DFT results

Formula, Space group, Method, Result
GeNSc4Si, #63, r2SCAN, electric field gradient (EFG) Vzz at nitrogen nuclei 3.07 ×10²¹ V/m²; nitrogen electric field gradient (EFG) asymmetry parameter 0.00; modulus of the nitrogen nuclear quadrupole coupling e²Qq/h 1.52 MHz; highest-frequency N NQR line 1.14 MHz
Mn2N2Ni, #139, r2SCAN, electric field gradient (EFG) Vzz at nickel nuclei 1.98 ×10²¹ V/m²; nickel electric field gradient (EFG) asymmetry parameter 0.77; modulus of the nickel nuclear quadrupole coupling e²Qq/h 7.74 MHz; highest-frequency Ni NQR line 4.23 MHz; electric field gradient (EFG) Vzz at manganese nuclei 1.83 ×10²¹ V/m²; manganese electric field gradient (EFG) asymmetry parameter 0.15
Rb3Na2PuF9, P-3m1, r²SCAN+U, electric field gradient (EFG) Vzz at sodium nuclei -0.042 ×10²¹ V/m²; sodium electric field gradient (EFG) asymmetry parameter 0.00; modulus of the sodium nuclear quadrupole coupling e²Qq/h 0.106 MHz; highest-frequency Na NQR line 0.053 MHz
CaInBi, Pnma, r²SCAN+rVV10, electric field gradient (EFG) Vzz at calcium nuclei 0.73 ×10²¹ V/m²; calcium electric field gradient (EFG) asymmetry parameter 0.83; modulus of the calcium nuclear quadrupole coupling e²Qq/h 0.722 MHz; highest-frequency Ca NQR line 0.143 MHz; electric field gradient (EFG) Vzz at indium nuclei 10.9 ×10²¹ V/m²; indium electric field gradient (EFG) asymmetry parameter 0.59
AlBa2Ge4Zn3, #115, r2SCAN, electric field gradient (EFG) Vzz at barium nuclei 3.44 ×10²¹ V/m²; barium electric field gradient (EFG) asymmetry parameter 0.36; modulus of the barium nuclear quadrupole coupling e²Qq/h 19.6 MHz; highest-frequency Ba NQR line 10.0 MHz; electric field gradient (EFG) Vzz at aluminum nuclei -1.00 ×10²¹ V/m²; aluminum electric field gradient (EFG) asymmetry parameter 0.00
PtRhZnZr, #119, r2SCAN, electric field gradient (EFG) Vzz at zinc nuclei -1.29 ×10²¹ V/m²; zinc electric field gradient (EFG) asymmetry parameter 0.00; modulus of the zinc nuclear quadrupole coupling e²Qq/h 3.81 MHz; highest-frequency Zn NQR line 1.14 MHz
BiNiTe, #31, r2SCAN, electric field gradient (EFG) Vzz at bismuth nuclei 56.8 ×10²¹ V/m²; bismuth electric field gradient (EFG) asymmetry parameter 0.01; modulus of the bismuth nuclear quadrupole coupling e²Qq/h 580 MHz; highest-frequency Bi NQR line 96.6 MHz; electric field gradient (EFG) Vzz at nickel nuclei 1.89 ×10²¹ V/m²; nickel electric field gradient (EFG) asymmetry parameter 0.02
BiCrF8Na2, #65, r²SCAN+U, electric field gradient (EFG) Vzz at sodium nuclei 0.34 ×10²¹ V/m²; sodium electric field gradient (EFG) asymmetry parameter 0.54; modulus of the sodium nuclear quadrupole coupling e²Qq/h 0.844 MHz; highest-frequency Na NQR line 0.442 MHz; electric field gradient (EFG) Vzz at bismuth nuclei 38.7 ×10²¹ V/m²; bismuth electric field gradient (EFG) asymmetry parameter 0.92
BaIn2LaSn2, #164, r2SCAN, electric field gradient (EFG) Vzz at barium nuclei 4.09 ×10²¹ V/m²; barium electric field gradient (EFG) asymmetry parameter 0.00; modulus of the barium nuclear quadrupole coupling e²Qq/h 23.3 MHz; highest-frequency Ba NQR line 11.7 MHz; electric field gradient (EFG) Vzz at lanthanum nuclei 4.12 ×10²¹ V/m²; lanthanum electric field gradient (EFG) asymmetry parameter 0.00
ordered LiTe0.5S1.5, #14, r2SCAN, electric field gradient (EFG) Vzz at tellurium nuclei -31.1 ×10²¹ V/m²; tellurium electric field gradient (EFG) asymmetry parameter 0.01
NbO6SnTi, #163, r²SCAN+U, electric field gradient (EFG) Vzz at titanium nuclei 0.91 ×10²¹ V/m²; titanium electric field gradient (EFG) asymmetry parameter 0.00; modulus of the titanium nuclear quadrupole coupling e²Qq/h 5.45 MHz; highest-frequency Ti NQR line 1.17 MHz; electric field gradient (EFG) Vzz at tin nuclei -1.16 ×10²¹ V/m²; tin electric field gradient (EFG) asymmetry parameter 0.00
B3SnTa4, #194, r2SCAN, electric field gradient (EFG) Vzz at tin nuclei -23.6 ×10²¹ V/m²; tin electric field gradient (EFG) asymmetry parameter 0.00